- Ca$_5$Rh$_2$Sb (space group I4/mcm): r2SCAN states at Fermi level with spin-orbit coupling 0.44 per eV per atom
- Na$_3$Pu$_2$Cl$_8$ (space group C2/m): r²SCAN+rVV10 formation energy -2.26 eV per atom
- Y$_2$RuAu (space group Fm$\bar{3}$m): r2SCAN colour CIELAB (L*) 75, colour CIELAB (a*) 0.00, colour CIELAB (b*) 5, colour CIELAB (C*) 5
- Ag$_5$SiTe$_6$ (space group C2/m): r²SCAN+rVV10 mean Bader basin volume (Ag) 19.9 Å³, mean Bader basin volume (Si) 15.1 Å³, mean Bader basin volume (Te) 29.6 Å³